Relaxed structures from a DFT study of Si at the Σ13 (510)[001] symmetric tilt grain boundary in fcc Al

They can include metastable forms and reference structures, such as a clean host or a free molecule. Learned potentials proposed many of the starting structures, and made any amorphous part.

A periodic cell (203 Al and 1 Si atoms), relaxed in r2SCAN with the first 30 atoms held:
204
Lattice="11.984 0 0 0 10.1844 0 0 0 27.3918" pbc="T T T"
Al 0.999 0.685 0.149
Al 4.993 0.685 0.149
Al 8.988 0.685 0.149
Al 0.999 6.846 0.127
Al 4.993 6.846 0.127
Al 8.988 6.846 0.127
Al 2.996 8.912 0.15
Al 6.991 8.912 0.15
Al 10.985 8.912 0.15
Al 2.996 4.814 0.486
Al 6.991 4.814 0.486
Al 10.985 4.814 0.486
Al 0.999 2.981 1.488
Al 4.993 2.981 1.488
Al 8.988 2.981 1.488
Al 2.996 0.987 1.898
Al 6.991 0.987 1.898
Al 10.985 0.987 1.898
Al 2.996 7.18 25.396
Al 6.991 7.18 25.396
Al 10.985 7.18 25.396
Al 0.999 9.129 25.543
Al 4.993 9.129 25.543
Al 8.988 9.129 25.543
Al 2.996 1.047 25.821
Al 6.991 1.047 25.821
Al 10.985 1.047 25.821
Al 0.999 3.084 26.283
Al 4.993 3.084 26.283
Al 8.988 3.084 26.283
Al 0.999 9.09 2.151
Al 4.994 9.091 2.152
Al 8.987 9.09 2.152
Al 2.997 7.158 2.318
Al 6.99 7.156 2.313
Al 10.985 7.155 2.314
Al 0.998 5.329 2.746
Al 4.991 5.33 2.745
Al 8.986 5.329 2.746
Al 2.997 3.382 3.301
Al 6.992 3.381 3.299
Al 10.985 3.383 3.299
Al 0.996 1.351 3.776
Al 4.991 1.35 3.775
Al 8.985 1.35 3.777
Al 2.996 9.535 4.097
Al 6.99 9.536 4.097
Al 10.985 9.535 4.096
Al 0.998 7.583 4.424
Al 4.992 7.584 4.424
Al 8.986 7.583 4.424
Al 2.994 5.68 4.804
Al 6.989 5.68 4.8
Al 10.983 5.68 4.8
Al 0.995 3.743 5.24
Al 4.989 3.743 5.239
Al 8.984 3.743 5.237
Al 2.994 1.764 5.659
Al 6.988 1.762 5.659
Al 10.985 1.763 5.659
Al 0.994 9.964 6.043
Al 4.988 9.964 6.043
Al 8.983 9.963 6.046
Al 2.993 7.994 6.413
Al 6.987 7.995 6.411
Al 10.98 7.995 6.411
Al 0.995 6.05 6.808
Al 4.989 6.05 6.806
Al 8.984 6.051 6.809
Al 2.992 4.11 7.199
Al 6.988 4.113 7.195
Al 10.98 4.112 7.195
Al 0.993 2.167 7.612
Al 4.985 2.167 7.611
Al 8.982 2.168 7.604
Al 2.99 0.197 7.989
Al 6.983 0.195 7.986
Al 10.982 0.196 7.986
Al 0.989 8.399 8.362
Al 4.984 8.4 8.361
Al 8.979 8.4 8.367
Al 2.99 6.424 8.767
Al 6.985 6.426 8.766
Al 10.98 6.426 8.767
Al 0.993 4.489 9.213
Al 4.985 4.489 9.214
Al 8.982 4.486 9.212
Al 2.988 2.57 9.579
Al 6.984 2.576 9.563
Al 10.978 2.575 9.564
Al 0.994 0.621 9.938
Al 4.979 0.621 9.937
Al 8.978 0.626 9.922
Al 2.987 8.808 10.256
Al 6.97 8.816 10.273
Al 10.987 8.815 10.274
Al 0.996 6.792 10.727
Al 4.981 6.794 10.725
Al 8.981 6.787 10.721
Al 2.991 4.842 11.231
Al 6.981 4.841 11.228
Al 10.986 4.839 11.23
Al 0.995 3.016 11.689
Al 4.981 3.019 11.69
Al 8.979 3.03 11.698
Al 6.982 1.083 11.845
Al 10.975 1.081 11.845
Al 2.988 1.055 11.88
Al 8.975 9.155 12.123
Al 1.019 9.153 12.163
Al 4.946 9.156 12.162
Al 2.992 7.126 12.586
Al 6.982 7.118 12.585
Al 10.984 7.115 12.587
Al 0.979 1.306 13.849
Al 4.989 1.306 13.847
Al 8.974 1.297 13.847
Al 2.979 3.352 13.813
Al 6.971 3.358 13.813
Al 10.976 3.356 13.814
Al 6.975 9.521 13.844
Al 10.971 9.52 13.845
Si 2.979 9.499 13.851
Al 0.985 5.392 14.222
Al 4.972 5.392 14.219
Al 8.972 5.377 14.226
Al 2.977 7.237 15.18
Al 6.972 7.221 15.186
Al 10.969 7.221 15.188
Al 1.008 9.213 15.559
Al 4.951 9.214 15.558
Al 8.972 9.212 15.593
Al 2.982 1.091 15.815
Al 6.977 1.109 15.847
Al 10.972 1.11 15.848
Al 0.991 3.036 16.015
Al 4.978 3.034 16.014
Al 8.976 3.038 16.013
Al 2.98 4.875 16.438
Al 6.972 4.868 16.439
Al 10.972 4.869 16.44
Al 0.989 6.826 16.988
Al 4.976 6.825 16.986
Al 8.974 6.819 16.995
Al 2.982 8.851 17.467
Al 6.968 8.854 17.453
Al 10.981 8.854 17.455
Al 0.992 0.663 17.775
Al 4.977 0.663 17.774
Al 8.976 0.666 17.788
Al 2.984 2.613 18.102
Al 6.979 2.616 18.118
Al 10.973 2.617 18.118
Al 0.987 4.524 18.494
Al 4.981 4.524 18.494
Al 8.976 4.521 18.498
Al 2.983 6.46 18.926
Al 6.977 6.461 18.927
Al 10.972 6.461 18.928
Al 0.988 8.439 19.342
Al 4.982 8.438 19.341
Al 8.978 8.437 19.339
Al 2.985 0.241 19.726
Al 6.979 0.239 19.729
Al 10.977 0.238 19.73
Al 0.994 2.208 20.099
Al 4.986 2.208 20.099
Al 8.981 2.208 20.106
Al 2.99 4.152 20.495
Al 6.984 4.154 20.498
Al 10.977 4.154 20.499
Al 0.991 6.094 20.886
Al 4.985 6.093 20.887
Al 8.98 6.093 20.886
Al 2.988 8.035 21.293
Al 6.985 8.035 21.294
Al 10.977 8.035 21.294
Al 0.995 10.008 21.673
Al 4.989 10.01 21.673
Al 8.984 10.007 21.671
Al 2.992 1.805 22.049
Al 6.985 1.805 22.048
Al 10.982 1.805 22.048
Al 0.998 3.778 22.456
Al 4.992 3.779 22.455
Al 8.988 3.779 22.458
Al 2.994 5.717 22.903
Al 6.99 5.716 22.906
Al 10.983 5.717 22.907
Al 0.996 7.63 23.259
Al 4.991 7.63 23.259
Al 8.986 7.63 23.259
Al 2.993 9.581 23.612
Al 6.988 9.582 23.613
Al 10.983 9.58 23.613
Al 0.998 1.395 23.954
Al 4.993 1.395 23.954
Al 8.988 1.395 23.953
Al 2.994 3.415 24.408
Al 6.988 3.416 24.41
Al 10.982 3.414 24.41
Al 1.001 5.364 24.929
Al 4.995 5.364 24.929
Al 8.99 5.363 24.929

A periodic cell (204 Al and 1 Si atoms), relaxed in r2SCAN with the first 30 atoms held:
205
Lattice="11.984 0 0 0 10.1844 0 0 0 27.3918" pbc="T T T"
Al 0.999 0.685 0.149
Al 4.993 0.685 0.149
Al 8.988 0.685 0.149
Al 0.999 6.846 0.127
Al 4.993 6.846 0.127
Al 8.988 6.846 0.127
Al 2.996 8.912 0.15
Al 6.991 8.912 0.15
Al 10.985 8.912 0.15
Al 2.996 4.814 0.486
Al 6.991 4.814 0.486
Al 10.985 4.814 0.486
Al 0.999 2.981 1.488
Al 4.993 2.981 1.488
Al 8.988 2.981 1.488
Al 2.996 0.987 1.898
Al 6.991 0.987 1.898
Al 10.985 0.987 1.898
Al 2.996 7.18 25.396
Al 6.991 7.18 25.396
Al 10.985 7.18 25.396
Al 0.999 9.129 25.543
Al 4.993 9.129 25.543
Al 8.988 9.129 25.543
Al 2.996 1.047 25.821
Al 6.991 1.047 25.821
Al 10.985 1.047 25.821
Al 0.999 3.084 26.283
Al 4.993 3.084 26.283
Al 8.988 3.084 26.283
Al 1 9.089 2.14
Al 4.995 9.088 2.139
Al 8.985 9.089 2.139
Al 2.995 7.157 2.301
Al 6.988 7.156 2.306
Al 10.985 7.156 2.301
Al 0.998 5.33 2.732
Al 4.99 5.332 2.731
Al 8.984 5.331 2.729
Al 2.996 3.383 3.286
Al 6.99 3.383 3.284
Al 10.986 3.383 3.285
Al 0.995 1.349 3.761
Al 4.992 1.342 3.762
Al 8.985 1.342 3.76
Al 2.996 9.529 4.079
Al 6.99 9.529 4.078
Al 10.983 9.53 4.08
Al 0.997 7.584 4.4
Al 4.996 7.58 4.405
Al 8.984 7.58 4.403
Al 2.995 5.678 4.778
Al 6.988 5.677 4.781
Al 10.982 5.679 4.776
Al 0.996 3.736 5.211
Al 4.992 3.736 5.207
Al 8.983 3.736 5.208
Al 2.994 1.758 5.633
Al 6.989 1.754 5.634
Al 10.983 1.755 5.636
Al 0.994 9.959 6.007
Al 4.993 9.952 6.016
Al 8.977 9.953 6.018
Al 2.997 7.99 6.375
Al 6.986 7.991 6.381
Al 10.974 7.991 6.375
Al 0.995 6.048 6.768
Al 4.995 6.046 6.769
Al 8.979 6.047 6.768
Al 2.998 4.105 7.161
Al 6.986 4.098 7.154
Al 10.975 4.102 7.161
Al 0.991 2.151 7.571
Al 4.997 2.15 7.57
Al 8.972 2.151 7.571
Al 2.999 0.181 7.951
Al 6.985 0.182 7.959
Al 10.969 0.179 7.95
Al 0.989 8.405 8.289
Al 4.983 8.39 8.335
Al 8.98 8.389 8.338
Al 3 6.42 8.716
Al 6.985 6.425 8.727
Al 10.966 6.42 8.717
Al 0.991 4.48 9.126
Al 5.021 4.471 9.143
Al 8.946 4.47 9.145
Al 6.985 2.549 9.542
Al 10.97 2.547 9.52
Al 2.993 2.551 9.519
Al 0.987 0.567 9.867
Al 4.985 0.614 9.9
Al 8.976 0.614 9.902
Al 2.994 8.792 10.238
Al 6.98 8.798 10.239
Al 10.966 8.79 10.24
Al 0.992 6.864 10.577
Al 4.991 6.781 10.68
Al 8.972 6.779 10.686
Al 3.061 4.825 11.081
Al 10.902 4.82 11.086
Al 6.984 4.826 11.191
Al 0.988 2.892 11.514
Al 4.984 3.007 11.668
Al 8.977 3.004 11.671
Al 2.999 1.056 11.826
Al 6.98 1.064 11.835
Al 10.96 1.056 11.826
Al 0.984 9.141 12.113
Al 4.986 9.147 12.108
Al 8.967 9.144 12.108
Si 0.992 5.213 12.542
Al 3.045 7.092 12.577
Al 6.978 7.096 12.581
Al 10.93 7.093 12.58
Al 0.986 1.323 13.836
Al 4.982 1.296 13.845
Al 8.973 1.295 13.845
Al 2.966 3.365 13.83
Al 6.976 3.366 13.808
Al 10.986 3.365 13.827
Al 2.982 9.502 13.841
Al 6.974 9.508 13.845
Al 10.97 9.503 13.843
Al 4.961 5.367 14.301
Al 8.989 5.36 14.306
Al 0.976 5.373 14.921
Al 3.013 7.237 15.235
Al 6.973 7.214 15.196
Al 10.931 7.236 15.239
Al 0.984 9.224 15.603
Al 4.983 9.218 15.607
Al 8.966 9.219 15.609
Al 2.987 1.099 15.855
Al 6.977 1.103 15.85
Al 10.967 1.099 15.857
Al 4.988 3.021 16.038
Al 8.969 3.019 16.035
Al 0.985 2.974 16.125
Al 6.974 4.863 16.479
Al 3.047 4.869 16.566
Al 10.903 4.869 16.571
Al 4.997 6.827 17.037
Al 8.956 6.827 17.039
Al 0.983 6.913 17.131
Al 2.986 8.861 17.497
Al 6.975 8.852 17.484
Al 10.967 8.861 17.499
Al 0.987 0.652 17.824
Al 4.985 0.664 17.809
Al 8.974 0.664 17.809
Al 6.98 2.606 18.14
Al 2.992 2.602 18.156
Al 10.965 2.604 18.157
Al 0.985 4.532 18.539
Al 5.003 4.515 18.548
Al 8.953 4.516 18.55
Al 2.998 6.471 18.979
Al 6.976 6.464 18.97
Al 10.957 6.47 18.979
Al 4.984 8.442 19.373
Al 8.975 8.442 19.372
Al 0.99 8.464 19.41
Al 2.99 0.241 19.763
Al 6.979 0.24 19.753
Al 10.97 0.243 19.764
Al 0.99 2.211 20.133
Al 4.993 2.204 20.132
Al 8.975 2.205 20.134
Al 6.984 4.149 20.532
Al 2.992 4.152 20.529
Al 10.974 4.154 20.528
Al 0.989 6.097 20.917
Al 4.989 6.095 20.921
Al 8.977 6.095 20.921
Al 2.992 8.04 21.325
Al 6.984 8.039 21.319
Al 10.975 8.041 21.322
Al 0.994 10.02 21.702
Al 4.991 10.01 21.696
Al 8.98 10.009 21.695
Al 2.992 1.809 22.07
Al 6.986 1.803 22.074
Al 10.979 1.811 22.071
Al 0.995 3.782 22.48
Al 4.993 3.778 22.481
Al 8.985 3.777 22.483
Al 2.995 5.718 22.925
Al 6.988 5.716 22.925
Al 10.982 5.717 22.924
Al 0.996 7.632 23.276
Al 4.993 7.631 23.274
Al 8.982 7.631 23.274
Al 2.996 9.584 23.626
Al 6.989 9.583 23.624
Al 10.98 9.584 23.625
Al 0.998 1.403 23.966
Al 4.992 1.394 23.967
Al 8.988 1.396 23.966
Al 2.994 3.418 24.422
Al 6.988 3.418 24.425
Al 10.982 3.421 24.424
Al 1.001 5.366 24.944
Al 4.995 5.366 24.945
Al 8.987 5.364 24.944

A periodic cell (204 Al and 1 Si atoms), relaxed in r2SCAN with the first 30 atoms held:
205
Lattice="11.984 0 0 0 10.1844 0 0 0 27.3918" pbc="T T T"
Al 0.999 0.685 0.149
Al 4.993 0.685 0.149
Al 8.988 0.685 0.149
Al 0.999 6.846 0.127
Al 4.993 6.846 0.127
Al 8.988 6.846 0.127
Al 2.996 8.912 0.15
Al 6.991 8.912 0.15
Al 10.985 8.912 0.15
Al 2.996 4.814 0.486
Al 6.991 4.814 0.486
Al 10.985 4.814 0.486
Al 0.999 2.981 1.488
Al 4.993 2.981 1.488
Al 8.988 2.981 1.488
Al 2.996 0.987 1.898
Al 6.991 0.987 1.898
Al 10.985 0.987 1.898
Al 2.996 7.18 25.396
Al 6.991 7.18 25.396
Al 10.985 7.18 25.396
Al 0.999 9.129 25.543
Al 4.993 9.129 25.543
Al 8.988 9.129 25.543
Al 2.996 1.047 25.821
Al 6.991 1.047 25.821
Al 10.985 1.047 25.821
Al 0.999 3.084 26.283
Al 4.993 3.084 26.283
Al 8.988 3.084 26.283
Al 1 9.091 2.141
Al 4.995 9.091 2.14
Al 8.985 9.091 2.139
Al 2.996 7.159 2.303
Al 6.989 7.158 2.307
Al 10.986 7.158 2.303
Al 0.998 5.333 2.731
Al 4.991 5.333 2.731
Al 8.986 5.333 2.727
Al 2.997 3.387 3.286
Al 6.991 3.386 3.284
Al 10.986 3.387 3.284
Al 4.992 1.349 3.761
Al 8.986 1.35 3.76
Al 0.996 1.354 3.761
Al 2.998 9.535 4.079
Al 6.991 9.535 4.079
Al 10.984 9.536 4.08
Al 0.999 7.587 4.401
Al 4.995 7.586 4.404
Al 8.986 7.585 4.401
Al 2.995 5.684 4.779
Al 6.988 5.684 4.779
Al 10.984 5.685 4.776
Al 0.997 3.746 5.213
Al 4.991 3.744 5.208
Al 8.985 3.743 5.208
Al 2.994 1.768 5.633
Al 6.989 1.763 5.63
Al 10.984 1.766 5.634
Al 0.994 9.97 6.01
Al 4.992 9.964 6.015
Al 8.981 9.965 6.015
Al 2.997 7.999 6.378
Al 6.986 7.999 6.377
Al 10.977 7.999 6.377
Al 0.997 6.057 6.775
Al 4.992 6.054 6.766
Al 8.983 6.055 6.766
Al 2.996 4.117 7.167
Al 6.987 4.109 7.155
Al 10.98 4.114 7.164
Al 0.992 2.17 7.577
Al 4.995 2.164 7.57
Al 8.975 2.164 7.57
Al 2.996 0.2 7.947
Al 10.974 0.197 7.948
Al 6.986 0.196 7.955
Al 0.991 8.418 8.295
Al 4.984 8.406 8.326
Al 8.982 8.405 8.327
Al 3.001 6.436 8.717
Al 6.985 6.431 8.71
Al 10.97 6.435 8.717
Al 5.013 4.481 9.148
Al 0.993 4.5 9.164
Al 8.957 4.481 9.151
Al 2.995 2.568 9.524
Al 6.985 2.563 9.536
Al 10.972 2.564 9.525
Al 0.988 0.6 9.878
Al 4.985 0.629 9.894
Al 8.979 0.629 9.897
Al 2.993 8.819 10.226
Al 6.982 8.817 10.229
Al 10.971 8.817 10.227
Al 0.993 6.876 10.599
Al 5.013 6.795 10.652
Al 8.955 6.795 10.656
Al 3.054 4.845 11.112
Al 10.915 4.841 11.118
Al 6.986 4.835 11.183
Al 0.99 2.933 11.557
Al 4.99 3.015 11.67
Al 8.974 3.012 11.667
Al 2.994 1.067 11.832
Al 6.981 1.077 11.838
Al 10.968 1.068 11.833
Al 0.986 9.157 12.114
Al 4.996 9.174 12.099
Al 8.961 9.171 12.101
Al 3.112 7.148 12.529
Al 10.862 7.15 12.532
Al 6.983 7.106 12.57
Al 0.997 5.323 12.78
Al 4.987 1.29 13.85
Al 2.982 3.347 13.799
Al 10.972 3.349 13.789
Al 6.978 3.365 13.807
Al 2.983 9.5 13.845
Al 6.975 9.502 13.848
Al 10.971 9.502 13.847
Al 0.987 1.326 13.853
Al 8.971 1.291 13.85
Al 4.957 5.352 14.329
Al 8.997 5.353 14.327
Si 0.986 5.282 15.168
Al 2.951 7.179 15.187
Al 6.973 7.198 15.188
Al 10.998 7.182 15.194
Al 0.985 9.21 15.602
Al 4.975 9.19 15.6
Al 8.975 9.191 15.602
Al 2.993 1.084 15.862
Al 6.979 1.084 15.854
Al 10.963 1.087 15.863
Al 4.99 3.003 16.046
Al 8.971 3.005 16.04
Al 0.988 2.94 16.162
Al 6.975 4.852 16.48
Al 3.063 4.844 16.599
Al 10.895 4.847 16.602
Al 4.979 6.814 17.018
Al 8.978 6.815 17.019
Al 0.984 6.91 17.163
Al 2.988 8.829 17.48
Al 6.978 8.834 17.473
Al 10.966 8.832 17.482
Al 0.988 0.619 17.834
Al 4.986 0.646 17.805
Al 8.975 0.647 17.805
Al 6.981 2.59 18.135
Al 2.991 2.583 18.162
Al 10.969 2.586 18.163
Al 0.986 4.514 18.574
Al 5.013 4.503 18.557
Al 8.947 4.503 18.558
Al 2.999 6.453 18.982
Al 6.977 6.456 18.954
Al 10.958 6.452 18.981
Al 4.985 8.426 19.364
Al 8.976 8.426 19.364
Al 0.989 8.454 19.418
Al 2.994 0.221 19.76
Al 6.98 0.225 19.75
Al 10.967 0.225 19.761
Al 0.992 2.193 20.139
Al 4.995 2.188 20.135
Al 8.974 2.189 20.136
Al 2.995 4.141 20.536
Al 6.985 4.138 20.533
Al 10.972 4.142 20.533
Al 0.989 6.09 20.924
Al 4.993 6.087 20.92
Al 8.973 6.087 20.921
Al 2.994 8.032 21.326
Al 6.984 8.031 21.314
Al 10.973 8.032 21.325
Al 0.994 10.01 21.706
Al 4.993 9.999 21.693
Al 8.979 9.999 21.693
Al 2.993 1.798 22.069
Al 6.987 1.795 22.069
Al 10.979 1.8 22.069
Al 0.996 3.773 22.482
Al 4.995 3.77 22.483
Al 8.985 3.771 22.483
Al 2.995 5.713 22.926
Al 6.989 5.71 22.923
Al 10.982 5.712 22.925
Al 0.995 7.629 23.276
Al 4.995 7.625 23.273
Al 8.98 7.625 23.274
Al 2.996 9.579 23.626
Al 6.989 9.578 23.626
Al 10.981 9.579 23.625
Al 0.997 1.398 23.967
Al 4.992 1.387 23.965
Al 8.987 1.39 23.965
Al 2.994 3.414 24.422
Al 6.989 3.415 24.424
Al 10.982 3.417 24.425
Al 0.999 5.364 24.943
Al 4.995 5.365 24.946
Al 8.988 5.363 24.945

A periodic cell (203 Al and 1 Si atoms), relaxed in r2SCAN with the first 30 atoms held:
204
Lattice="11.984 0 0 0 10.1844 0 0 0 27.3918" pbc="T T T"
Al 0.999 0.685 0.149
Al 4.993 0.685 0.149
Al 8.988 0.685 0.149
Al 0.999 6.846 0.127
Al 4.993 6.846 0.127
Al 8.988 6.846 0.127
Al 2.996 8.912 0.15
Al 6.991 8.912 0.15
Al 10.985 8.912 0.15
Al 2.996 4.814 0.486
Al 6.991 4.814 0.486
Al 10.985 4.814 0.486
Al 0.999 2.981 1.488
Al 4.993 2.981 1.488
Al 8.988 2.981 1.488
Al 2.996 0.987 1.898
Al 6.991 0.987 1.898
Al 10.985 0.987 1.898
Al 2.996 7.18 25.396
Al 6.991 7.18 25.396
Al 10.985 7.18 25.396
Al 0.999 9.129 25.543
Al 4.993 9.129 25.543
Al 8.988 9.129 25.543
Al 2.996 1.047 25.821
Al 6.991 1.047 25.821
Al 10.985 1.047 25.821
Al 0.999 3.084 26.283
Al 4.993 3.084 26.283
Al 8.988 3.084 26.283
Al 0.999 9.089 2.15
Al 4.993 9.089 2.151
Al 8.988 9.091 2.153
Al 2.997 7.156 2.316
Al 6.992 7.156 2.315
Al 10.984 7.155 2.315
Al 0.998 5.328 2.744
Al 4.992 5.328 2.746
Al 8.986 5.328 2.745
Al 2.996 3.38 3.3
Al 6.992 3.381 3.299
Al 10.986 3.381 3.298
Al 0.996 1.349 3.776
Al 4.991 1.347 3.776
Al 8.985 1.349 3.776
Al 2.996 9.532 4.096
Al 6.99 9.533 4.096
Al 10.986 9.533 4.096
Al 0.998 7.582 4.422
Al 4.992 7.582 4.423
Al 8.987 7.583 4.424
Al 2.994 5.678 4.8
Al 6.989 5.678 4.801
Al 10.983 5.678 4.8
Al 0.995 3.74 5.238
Al 4.989 3.74 5.238
Al 8.984 3.74 5.238
Al 2.993 1.759 5.658
Al 6.989 1.76 5.657
Al 10.984 1.761 5.658
Al 0.995 9.96 6.044
Al 4.987 9.96 6.044
Al 8.983 9.959 6.041
Al 2.993 7.991 6.41
Al 6.986 7.991 6.411
Al 10.982 7.992 6.412
Al 0.996 6.047 6.806
Al 4.988 6.047 6.806
Al 8.984 6.048 6.808
Al 2.992 4.107 7.199
Al 6.986 4.109 7.196
Al 10.983 4.108 7.198
Al 0.994 2.163 7.61
Al 4.985 2.163 7.608
Al 8.981 2.165 7.604
Al 2.99 0.188 7.989
Al 6.984 0.19 7.982
Al 10.979 0.191 7.983
Al 0.992 8.393 8.361
Al 4.982 8.393 8.36
Al 8.979 8.396 8.361
Al 2.99 6.418 8.771
Al 6.98 6.423 8.769
Al 10.986 6.422 8.771
Al 0.995 4.484 9.218
Al 4.983 4.484 9.216
Al 8.981 4.485 9.213
Al 2.987 2.568 9.571
Al 6.983 2.571 9.564
Al 10.978 2.571 9.565
Al 0.988 0.617 9.926
Al 4.983 0.616 9.925
Al 8.978 0.622 9.92
Al 2.987 8.797 10.27
Al 6.976 8.807 10.264
Al 10.982 8.807 10.266
Al 1.006 6.783 10.738
Al 4.973 6.784 10.731
Al 8.98 6.786 10.719
Al 2.991 4.843 11.246
Al 6.983 4.836 11.229
Al 10.981 4.836 11.232
Al 0.994 3.021 11.694
Al 4.981 3.019 11.692
Al 8.979 3.026 11.7
Al 6.979 1.077 11.847
Al 10.977 1.077 11.848
Al 2.986 1.064 11.855
Al 0.996 9.141 12.14
Al 4.968 9.139 12.14
Al 8.974 9.154 12.12
Al 6.983 7.11 12.59
Al 10.98 7.112 12.591
Al 2.999 7.082 12.678
Al 0.991 1.295 13.849
Al 4.975 1.294 13.848
Al 2.983 3.379 13.814
Al 6.968 3.359 13.819
Al 10.979 3.358 13.818
Al 6.979 9.519 13.846
Al 10.967 9.519 13.847
Al 8.974 1.299 13.852
Al 2.981 9.488 13.869
Al 0.985 5.408 14.236
Al 4.972 5.411 14.245
Al 8.974 5.373 14.219
Si 2.973 7.236 15.227
Al 6.981 7.222 15.192
Al 10.96 7.223 15.193
Al 0.977 9.208 15.594
Al 4.983 9.207 15.592
Al 8.971 9.218 15.601
Al 2.982 1.096 15.848
Al 6.971 1.109 15.848
Al 10.976 1.109 15.849
Al 0.993 3.047 16.008
Al 4.973 3.047 16.008
Al 8.975 3.039 16.018
Al 2.979 4.899 16.416
Al 6.971 4.868 16.442
Al 10.972 4.867 16.439
Al 1.002 6.828 16.977
Al 4.962 6.826 16.974
Al 8.974 6.82 17.001
Al 2.98 8.852 17.46
Al 6.975 8.853 17.468
Al 10.973 8.854 17.468
Al 0.986 0.668 17.788
Al 4.984 0.666 17.788
Al 8.976 0.668 17.793
Al 2.985 2.622 18.105
Al 6.977 2.619 18.114
Al 10.976 2.62 18.115
Al 0.992 4.53 18.483
Al 4.977 4.529 18.48
Al 8.977 4.523 18.496
Al 2.982 6.463 18.923
Al 6.971 6.461 18.921
Al 10.978 6.462 18.923
Al 0.991 8.439 19.34
Al 4.98 8.439 19.339
Al 8.977 8.439 19.347
Al 2.986 0.241 19.728
Al 6.981 0.241 19.735
Al 10.973 0.243 19.735
Al 0.994 2.213 20.102
Al 4.986 2.212 20.102
Al 8.981 2.21 20.107
Al 2.989 4.157 20.491
Al 6.982 4.155 20.497
Al 10.98 4.156 20.497
Al 0.991 6.096 20.882
Al 4.984 6.096 20.883
Al 8.98 6.095 20.886
Al 2.989 8.04 21.291
Al 6.982 8.038 21.293
Al 10.979 8.037 21.294
Al 0.995 10.012 21.674
Al 4.987 10.012 21.672
Al 8.983 10.011 21.675
Al 2.992 1.809 22.049
Al 6.986 1.808 22.05
Al 10.981 1.808 22.05
Al 0.999 3.782 22.455
Al 4.991 3.781 22.454
Al 8.987 3.78 22.454
Al 2.994 5.718 22.902
Al 6.989 5.718 22.904
Al 10.984 5.718 22.905
Al 0.996 7.631 23.259
Al 4.99 7.632 23.258
Al 8.986 7.63 23.258
Al 2.993 9.584 23.611
Al 6.987 9.582 23.613
Al 10.983 9.582 23.613
Al 0.999 1.397 23.953
Al 4.993 1.397 23.953
Al 8.988 1.398 23.956
Al 2.993 3.417 24.407
Al 6.988 3.415 24.41
Al 10.983 3.417 24.411
Al 1.002 5.364 24.928
Al 4.994 5.364 24.926
Al 8.991 5.363 24.929
